First-principles data

[transition-state theory on rev-vdW-DF2//r²SCAN+rVV10] methylated amorphous SiO2 (a model of SiOCH), with 2.8 Si-CH3 and 1.4 OH per nm², reaction [C4H7O2]* + Ru(EtCp)2 → EtCp* + [C4H7O2]Ru(EtCp) (Ru(EtCp)2 = bis(ethylcyclopentadienyl)ruthenium) at a full inhibitor layer of butanoic acid (bound by nPrCOOH + OH* → C4H7O2* + H2O; 0.7 per nm²), 1.45 nm² cell, gas at 10 Pa (remark: not checked against measurements; a higher saddle may lie on the way; from a constrained structure, not a true saddle; one patch of a glass that a learned potential made; the slab may have a lower form; with estimated vibrations): log10 of the net rate per site in s⁻¹, ignoring competing reactions (150 °C) = -29.6, log10 of the net rate per site in s⁻¹, ignoring competing reactions (250 °C) = -23.8, log10 of the net rate per site in s⁻¹, ignoring competing reactions (350 °C) = -20.1